[r2SCAN] Ta3Rh2Ir in P4/mmm, no. 123, 193Ir Mössbauer spectrum: δ(Ir) relative to metallic Ir = 0.94 mm/s
[r2SCAN] Na2CrIr2S6 in C2/m, no. 12, 193Ir Mössbauer spectrum: δ(Ir) relative to metallic Ir = -0.66 mm/s
[r2SCAN] La2IrAu in R-3m, no. 166, 193Ir Mössbauer spectrum: δ(Ir) relative to metallic Ir = 3.64 mm/s
[r2SCAN] LaYIrZn in F-43m, 193Ir Mössbauer spectrum: δ(Ir) relative to metallic Ir = 1.74 mm/s, QS(Ir) = 0.00 mm/s
[r2SCAN] Mn2IrO6 in Pnnm, no. 58, 193Ir Mössbauer spectrum: δ(Ir) relative to metallic Ir = -0.49 mm/s
[r²SCAN+rVV10] RhIrBr6 in C2, 193Ir Mössbauer spectrum: δ(Ir) relative to metallic Ir = -1.70 mm/s
[r2SCAN] IrPdGe2 in Pmn21, no. 31, 193Ir Mössbauer spectrum: δ(Ir) relative to metallic Ir = -0.59 mm/s
[r2SCAN] MgCo2IrC in P4/mmm, no. 123, 193Ir Mössbauer spectrum: δ(Ir) relative to metallic Ir = 0.04 mm/s
[r2SCAN] LaScHfIr2 in I-4m2, no. 119, 193Ir Mössbauer spectrum: δ(Ir) relative to metallic Ir = 2.57 mm/s
[r2SCAN] CoNiIr2 in C2/m, no. 12, 193Ir Mössbauer spectrum: δ(Ir) relative to metallic Ir = 0.68 mm/s
[r2SCAN] Pd2IrS2 in Ibam, no. 72, 193Ir Mössbauer spectrum: δ(Ir) relative to metallic Ir = -0.98 mm/s
[r²SCAN+rVV10] Na2CdIrCl8 in P2/m, no. 10, 193Ir Mössbauer spectrum: δ(Ir) relative to metallic Ir = -1.14 mm/s